Calculated properties

Calculations on the reaction O-HfCl3* + Me2NNH2 → O-HfCl2(NHNMe2)* + HCl (co-reactant's ligand exchange; following O-H* + HfCl4 → O-HfCl3* + HCl; the grafted Hf is bonded to one O and one OH of the surface) on hydroxylated (101) surface of α-cristobalite SiO2, 4.9 OH nm⁻², all single silanols (cell cross-section 1.63 nm² parallel to the surface) with transition-state theory on rev-vdW-DF2//r2SCAN+rVV10 (remark: r2SCAN+rVV10 missed its lab check on barriers; a barrierless path may exist; a lower path may exist; the products lie above the transition state; the saddle may be that of another motion) yield a log10 of the rate constant in s⁻¹ from the adsorbed state at 300 °C of 7.0 and a log10 of the rate constant in s⁻¹ from the adsorbed state at 400 °C of 8.1.
With HSE06 + Boltzmann transport with a constant mean free path, we obtain for InS2Ta (space group P-6m2, hexagonal) (r2SCAN lattice parameters and atomic positions) (remark: not checked against measurements) a relative resistivity change in a transverse magnetic field (orbital effect, averaged over three axes, B times mean free path of 100 T nm) of 1.2 %, a relative resistivity change in a transverse magnetic field (orbital effect, averaged over three axes, B times mean free path of 1000 T nm) of 34 %, an ordinary (orbital) longitudinal magnetoresistance averaged over three axes at a field–mean-free-path product of 100 T nm of 0.35 % and an ordinary (orbital) longitudinal magnetoresistance averaged over three axes at a field–mean-free-path product of 1000 T nm of 6.4 %.
Calculations on the reaction O-H* + BuCCH → O-(BuCCH·H)* (BuCCH = 1-hexyne) on a-Al2O3 slab with 7.2 surface OH per nm² (cell footprint 1.11 nm²) with optB88-vdW//r2SCAN+rVV10 (remark: not checked against measurements; includes a surface proton's move; one patch of a glass that a learned potential made; other bonds change too; the slab has a lower form) yield a ΔE_rxn (separated reactants → adsorbed products) of -0.85 eV.
With vdW-DF2, we obtain for CO on θ-TaN(0001), clean Ta-terminated slab (undissociated, 1.12 molecules/nm²) (remark: the surface is metastable, as it has a lower form) a min. d(C–Ta), adsorbate C to surface Ta of 2.03 Å.